Within r2SCAN with spin–orbit coupling, electrons in Sr4PdO6 (space group R-3c) is found to have a Seebeck coefficient S at T = 900 K and doping concentration 1e+18 cm⁻³ of -830 uV/K, a Seebeck coefficient S at T = 900 K and doping concentration 1e+19 cm⁻³ of -632 uV/K, a Seebeck coefficient S at T = 900 K and doping concentration 1e+20 cm⁻³ of -433 uV/K and a Seebeck coefficient S at T = 900 K and doping concentration 1e+21 cm⁻³ of -234 uV/K.
Hole carriers in ZnMgCaF6 (space group P-31c) was studied in HSE06 with spin–orbit coupling (remark: The holes are so heavy that they may hop rather than move in bands, which the calculation assumes), where its Seebeck coefficient S at T = 900 K and doping concentration 1e+18 cm⁻³ equals 897 uV/K, its Seebeck coefficient S at T = 900 K and doping concentration 1e+19 cm⁻³ equals 699 uV/K, its Seebeck coefficient S at T = 900 K and doping concentration 1e+20 cm⁻³ equals 501 uV/K and its Seebeck coefficient S at T = 900 K and doping concentration 1e+21 cm⁻³ equals 301 uV/K.
N-type conduction in orthorhombic antimony(III) selenide (space group Pnma) was studied in r2SCAN with spin–orbit coupling (remark: The undoped crystal's own electrons and holes change the coefficient by 10 μV/K or more up to 10¹⁸ per cm³ at 900 K, and the second set's often at heavier doping and lower temperature too. Those values hang on the gap, and on giving electrons and holes the same relaxation time. r2SCAN usually makes a gap too narrow. HSE06 gives these bands a gap of 1.31 eV), where its Seebeck coefficient S at T = 900 K and doping concentration 1e+18 cm⁻³ equals -565 uV/K, its Seebeck coefficient S at T = 900 K and doping concentration 1e+19 cm⁻³ equals -442 uV/K, its Seebeck coefficient S at T = 900 K and doping concentration 1e+20 cm⁻³ equals -248 uV/K and its Seebeck coefficient S at T = 900 K and doping concentration 1e+21 cm⁻³ equals -84 uV/K.
N-type conduction in Hf2TeS6 (space group C2/m) was studied in HSE06 with spin–orbit coupling, where its Seebeck coefficient S at T = 900 K and doping concentration 1e+18 cm⁻³ equals -643 uV/K, its Seebeck coefficient S at T = 900 K and doping concentration 1e+19 cm⁻³ equals -446 uV/K, its Seebeck coefficient S at T = 900 K and doping concentration 1e+20 cm⁻³ equals -253 uV/K and its Seebeck coefficient S at T = 900 K and doping concentration 1e+21 cm⁻³ equals -116 uV/K.
N-type conduction in ZnMgTe2 (space group Pmn21) was studied in r2SCAN with spin–orbit coupling, where its Seebeck coefficient S at T = 900 K and doping concentration 1e+18 cm⁻³ equals -455 uV/K, its Seebeck coefficient S at T = 900 K and doping concentration 1e+19 cm⁻³ equals -272 uV/K and its Seebeck coefficient S at T = 900 K and doping concentration 1e+20 cm⁻³ equals -171 uV/K.
N-type conduction in NaKSO4 (space group P3m1) was studied in r2SCAN with spin–orbit coupling, where its Seebeck coefficient S at T = 900 K and doping concentration 1e+18 cm⁻³ equals -560 uV/K, its Seebeck coefficient S at T = 900 K and doping concentration 1e+19 cm⁻³ equals -364 uV/K and its Seebeck coefficient S at T = 900 K and doping concentration 1e+20 cm⁻³ equals -177 uV/K.
Within r2SCAN with spin–orbit coupling, holes in Ba2SrF6 (space group Immm) (remark: The holes are so heavy that they may hop rather than move in bands, which the calculation assumes) is found to have a Seebeck coefficient S at T = 900 K and doping concentration 1e+18 cm⁻³ of 919 uV/K, a Seebeck coefficient S at T = 900 K and doping concentration 1e+19 cm⁻³ of 721 uV/K, a Seebeck coefficient S at T = 900 K and doping concentration 1e+20 cm⁻³ of 523 uV/K and a Seebeck coefficient S at T = 900 K and doping concentration 1e+21 cm⁻³ of 325 uV/K.
Within r2SCAN with spin–orbit coupling, hole carriers in AlInZnTeSe3 (space group P1) is found to have a Seebeck coefficient S at T = 900 K and doping concentration 1e+18 cm⁻³ of 670 uV/K, a Seebeck coefficient S at T = 900 K and doping concentration 1e+19 cm⁻³ of 473 uV/K, a Seebeck coefficient S at T = 900 K and doping concentration 1e+20 cm⁻³ of 284 uV/K and a Seebeck coefficient S at T = 900 K and doping concentration 1e+21 cm⁻³ of 126 uV/K.
Electrons in calcite CaCO3 (space group R-3c) was studied in HSE06 with spin–orbit coupling, where its Seebeck coefficient S at T = 900 K and doping concentration 1e+18 cm⁻³ equals -801 uV/K, its Seebeck coefficient S at T = 900 K and doping concentration 1e+19 cm⁻³ equals -603 uV/K, its Seebeck coefficient S at T = 900 K and doping concentration 1e+20 cm⁻³ equals -406 uV/K and its Seebeck coefficient S at T = 900 K and doping concentration 1e+21 cm⁻³ equals -217 uV/K.
Hole carriers in ScK3Si2O7 (space group P63/mmc) was studied in HSE06 with spin–orbit coupling, where its Seebeck coefficient S at T = 900 K and doping concentration 1e+18 cm⁻³ equals 758 uV/K, its Seebeck coefficient S at T = 900 K and doping concentration 1e+19 cm⁻³ equals 560 uV/K, its Seebeck coefficient S at T = 900 K and doping concentration 1e+20 cm⁻³ equals 363 uV/K and its Seebeck coefficient S at T = 900 K and doping concentration 1e+21 cm⁻³ equals 184 uV/K.
Within r2SCAN with spin–orbit coupling, hole carriers in glaserite-type V2YK3O8 is found to have a Seebeck coefficient S at T = 900 K and doping concentration 1e+18 cm⁻³ of 855 uV/K, a Seebeck coefficient S at T = 900 K and doping concentration 1e+19 cm⁻³ of 656 uV/K, a Seebeck coefficient S at T = 900 K and doping concentration 1e+20 cm⁻³ of 458 uV/K and a Seebeck coefficient S at T = 900 K and doping concentration 1e+21 cm⁻³ of 259 uV/K.
Hole carriers in Ti2ZrPb3O9 (space group Cm) was studied in HSE06 with spin–orbit coupling, where its Seebeck coefficient S at T = 900 K and doping concentration 1e+18 cm⁻³ equals 632 uV/K, its Seebeck coefficient S at T = 900 K and doping concentration 1e+19 cm⁻³ equals 434 uV/K, its Seebeck coefficient S at T = 900 K and doping concentration 1e+20 cm⁻³ equals 240 uV/K and its Seebeck coefficient S at T = 900 K and doping concentration 1e+21 cm⁻³ equals 81 uV/K.